formula  symmetry  system  functional  remark  result
the gas-phase dissociative ionization e⁻ + Ir(dmae)2 → Ir(dmae)⁺ + dmae + 2 e⁻  -  dmae: 2-dimethylaminoethoxo  PBE0-D3(BJ)//ωB97X-D3(BJ)  not checked against measurements  thermochemical threshold energy at 0 K 11.59 eV
uncharged aqueous species [Si(C$_2$H$_3$O$_2$)$_2$(OH)$_2$(H$_2$O)]  -  trigonal bipyramidal, singlet, ligand bound by 2 carboxyl O; ligand, in any protonation state: acetate  B3LYP-D4/C-PCM with 12 explicit outer waters  -  mean bond length from Si to the ligand's carboxyl O 1.778 Å; mean bond length from Si to hydroxide 1.641 Å; mean bond length from Si to water 1.836 Å; number of hydrogen bonds donated to the outer waters 3; number of hydrogen bonds accepted from the outer waters 6
gaseous WH6⁺  -  doublet, rearranged, cation of: tungsten hexahydride  ωB97X-D3(BJ)  -  Hirshfeld charge on the W atom 0.76 e; least positive Hirshfeld charge on one H atom -0.03 e; most positive Hirshfeld charge on one H atom 0.09 e; Hirshfeld spin population on the W atom 0.94; lowest Hirshfeld spin population on one H atom 0.00; highest Hirshfeld spin population on one H atom 0.02
GaEt3 adsorbed on fluorinated wurtzite ZnO(10-10), with 11.9 F per nm²  -  non-dissociative adsorption, θ = 0.75 nm⁻²  r2SCAN+rVV10  partly dissociated, with a bond stretched by over 18%; the surface is metastable, as it has a lower form; at best metastable, as a reacted form is lower in r2SCAN+rVV10; a bond of the surface opens  deformation energy of the surface 1.66 eV; deformation energy of the adsorbate 1.80 eV; interaction energy of the deformed adsorbate and surface -4.78 eV; nonlocal dispersion term of the adsorption energy -0.50 eV
rutile germania  P4$_2$/mnm  substitutional Cl on the O site, in the q = +1 charge state  DFT (r2SCAN)  -  displacement of Cl from the lattice site 0.09 Å
two-atom system of uncharged Mg and Hf in free space  -  lowest electronic state found, head-on collision, vs. center-of-mass energy  scalar-relativistic CCSD(T)  not checked against measurements; lacks spin-orbit coupling, which matters here  distance of closest approach (at 3 eV) 2.064 Å; distance of closest approach (at 10 eV) 1.651 Å; distance of closest approach (at 30 eV) 1.329 Å; distance of closest approach (at 100 eV) 1.017 Å
clean (111) surface of copper  -  reaction AlMe2(OiPr) → C5H12AlO* + H* (by C-H scission; AlMe2(OiPr) = isopropoxodimethylaluminium), 0.88 nm² of surface per supercell  r2SCAN+rVV10  -  Bader charge of the reacting C atom at the transition state 0.80 e; Bader charge of the reacting H atom at the transition state -0.26 e
Ti-doped m-Hf$_{0.5}$Zr$_{0.5}$O$_2$ (P21/c), 12.5 cat% Ti  -  polar-phase (001) in-plane lattice, ε$_∥$ = 0%, this phase in its lowest-energy epitaxial orientation, single quasirandom Hf$_{14}$Zr$_{14}$Ti$_4$O$_{64}$ supercell  DFT-PBEsol  not checked against measurements  shortest edge of the pseudocubic cell 4.992 Å; middle edge of the pseudocubic cell 5.225 Å; longest edge of the pseudocubic cell 5.235 Å
zinc-blende SiGe  -  vacancy on the Si sublattice, ordered compound, not a random alloy, M$_{tot}$(q = -2) = 2 μB, M$_{tot}$(q = -3) = 1 μB  HISS  the spin is unsure; one charge would lose its carrier to a band; such values missed their lab check  vertical photoionization energy (electron release from charge -3) 0.17 eV; vertical emission energy if radiative (hole capture at charge -3) 1.19 eV
gas-phase dissociation SiH2(SMe2) → SiH(SMe2) + H  -  -  ωB97M-V//ωB97X-D3(BJ)  not checked against measurements  bond dissociation energy at 0 K 3.30 eV
surface decomposition of COH* to CO* + H* on the Si termination of TaSi$_2$(10$\bar{1}$2)  -  -  r2SCAN+rVV10//rev-vdW-DF2  the same calculation in rev-vdW-DF2 missed its lab check  activation barrier from the adsorbed reactant 0.50 eV
gas-phase dissociative electron attachment e⁻ + CH2OMe → OCH3 + CH2⁻  -  parent molecule: methoxymethyl radical  CCSD(T)//ωB97X-D3(BJ)  not checked against measurements  thermochemical threshold energy at 0 K 3.51 eV
clean ($\bar{1}$11) face of ZrO$_2$ in the monoclinic phase  -  N atom (bonded to 2 C, and to Zr of the surface) of intact adsorbed pyridine, adsorbed at a surface density of 0.75 × 10¹⁴ per cm²  r2SCAN ΔSCF on r2SCAN+rVV10 geometries  its lab check passed, but had no case like this  core-level N 1s binding energy (from the vacuum level of the adsorbate-free surface, calibrated to one measured line) 405.14 eV
phosphosilicate glass with one P to eight Si (modelled as Si32P4O74)  -  reaction P-O + HCl → P-Cl + H-O of one molecule with one P-O bond, lowest found in a search over such bonds  PBE0-D3(BJ) on r2SCAN+rVV10 geometries  the same calculation in r2SCAN+rVV10 missed its lab check on reaction energies; the glass is a bond-switching model  reaction energy (from the free gas and the empty glass, negative if favourable) -0.19 eV
β-Si$_3$N$_4$(0001) (6.0 NH$_2$/nm², 6.0 NH/nm²)  -  N atom (in C2H7AlN; bonded to 2 H and Al; accepting 3 H bonds from N) of the adsorbed product of the step N-AlEt2* + NH3 → N-AlEt(NH2)* + C2H6 (earlier: AlEt3 monomer binds at N-H and loses Et as C2H6), adsorbed at a surface density of 0.67 × 10¹⁴ per cm²  PBEsol ΔSCF on r2SCAN+rVV10 geometries  its lab check passed, but had no case like this; the product may have lower forms  core-level N 1s binding energy (from the vacuum level of the adsorbate-free surface, calibrated to one measured line) 401.80 eV; core-level N 1s binding-energy shift (relative to the substrate's own line) 1.25 eV
two-atom system of uncharged Hf and Re in free space  -  lowest electronic state found, head-on collision, vs. center-of-mass energy  scalar-relativistic ωB97M-V  not checked against measurements  distance of closest approach (at 300 eV) 0.973 Å; distance of closest approach (at 1000 eV) 0.753 Å; distance of closest approach (at 3000 eV) 0.575 Å